{"formula": "AgMo6Se8", "sg": "R-3", "xc": "r²SCAN", "mean Bader basin volume (Ag) [Å³]": 21.7, "mean Bader basin volume (Mo) [Å³]": 14.0, "mean Bader basin volume (Se) [Å³]": 26.1}
{"formula": "Li3Ni(BO3)2", "sg": "P-1", "xc": "HSE", "sizes of the largest moments within atomic spheres (Ni) [μB]": 2.01, "sizes of the largest moments within atomic spheres (O) [μB]": 0.15}
{"formula": "Mg3Zn2Ga9", "sg": "Immm", "xc": "r²SCAN", "electrons per atom (filled shells, Zn 3d)": 9.9, "band centre from the Fermi level (filled shells, Zn 3d) [eV]": -8.05, "electrons per atom (filled shells, Ga 4s)": 1.2, "band centre from the Fermi level (filled shells, Ga 4s) [eV]": -6.52, "electrons per atom (filled shells, Ga 4p)": 2.5, "band centre from the Fermi level (filled shells, Ga 4p) [eV]": -3.95}
{"formula": "CeUO5", "sg": "C2/c", "xc": "r²SCAN", "electrons per atom (filled shells, Ce 5d)": 1.3, "band centre from the valence band top (filled shells, Ce 5d) [eV]": -2.77, "electrons per atom (filled shells, Ce 4f)": 0.9, "band centre from the valence band top (filled shells, Ce 4f) [eV]": -1.43, "electrons per atom (filled shells, U 6d)": 1.6, "band centre from the valence band top (filled shells, U 6d) [eV]": -3.20}
{"formula": "ZrCuGeAs", "sg": "P4/nmm", "xc": "r²SCAN", "absorption of a small sphere in water (400 to 700 nm) [μm²/μm³]": 13, "absorption of a small sphere in water (700 to 1350 nm) [μm²/μm³]": 4.5}
{"formula": "Ta6W2Mo", "sg": "C2/m", "xc": "r²SCAN", "reflectance (450 nm) [%]": 51, "reflectance (550 nm) [%]": 53, "reflectance (633 nm) [%]": 54, "reflectance (650 nm) [%]": 54}
{"formula": "Na2LiGaBr4", "sg": "Imma", "xc": "r²SCAN+rVV10", "volume [Å³ per atom]": 25.8}
{"formula": "Rb4AgAuP2", "sg": "C2/m", "xc": "r²SCAN+rVV10", "electrons per atom (filled shells, P 3p)": 4.5, "band centre from the valence band top (filled shells, P 3p) [eV]": -1.46}
{"formula": "Sr2BiF2", "sg": "I4/mmm", "xc": "r²SCAN", "remark": "metallic, and in good metals electrons carry most of the heat", "bulk over shear modulus": 2.02, "longitudinal sound speed [km/s]": 3.62, "transverse sound speed [km/s]": 1.98, "mean sound speed [km/s]": 2.21, "Debye temperature [K]": 228, "minimum lattice thermal conductivity [W/(m K)]": 0.51}
{"formula": "CaMnSiO4", "sg": "Cmcm", "experiment": "CaMnSiO4 (Pnma): Néel temperature 9 K", "xc": "r²SCAN+U", "Neel temperature [K]": 33, "mean field temperature [K]": 45, "Curie Weiss temperature [K]": -61, "magnon bandwidth [meV]": 5.4, "fastest magnon speed [km/s]": 2.4, "slowest magnon speed [km/s]": 1.6}
{"formula": "BiMnO2Cl", "sg": "P21/m", "xc": "HSE", "theoretical least direct gap [eV]": 3.87, "theoretical band gap with spin-orbit coupling [eV]": 3.61}
{"formula": "Ti2PS2", "sg": "R-3m", "xc": "r²SCAN+rVV10", "states at the Fermi level [per eV per atom]": 0.48}
{"formula": "TaWMn4", "sg": "P-3m1", "xc": "r²SCAN", "electrons per atom (filled shells, Ta 5d)": 4.2, "band centre from the Fermi level (filled shells, Ta 5d) [eV]": -2.31, "electrons per atom (filled shells, W 5d)": 5.1, "band centre from the Fermi level (filled shells, W 5d) [eV]": -2.39, "electrons per atom (filled shells, Mn 3d)": 5.7, "band centre from the Fermi level (filled shells, Mn 3d) [eV]": -2.84}
{"formula": "Li3WF7", "sg": "R3m", "xc": "r²SCAN+U shifted to the HSE06 gap", "onset of direct absorption at 1 per μm [eV]": 6.89, "theoretical onset above band gap [eV]": 3.59, "onset of direct absorption at 10 per μm [eV]": 7.43, "direct absorption at 589 nm [per μm]": 0.00, "efficiency of an ideal solar cell 0.5 μm thick by direct absorption [%]": 0.2}
{"formula": "Pd7AgAs2", "sg": "I4/mmm", "xc": "r²SCAN", "reflectance (450 nm) [%]": 51, "reflectance (550 nm) [%]": 52, "reflectance (633 nm) [%]": 55, "reflectance (650 nm) [%]": 55}
{"formula": "Ba3Au2Sn2", "sg": "C2/m", "xc": "r²SCAN", "electrons per atom (filled shells, Ba 5p)": 6.0, "band centre from the Fermi level (filled shells, Ba 5p) [eV]": -13.87, "electrons per atom (filled shells, Au 5d)": 9.8, "band centre from the Fermi level (filled shells, Au 5d) [eV]": -4.29, "electrons per atom (filled shells, Sn 5s)": 1.7, "band centre from the Fermi level (filled shells, Sn 5s) [eV]": -6.83}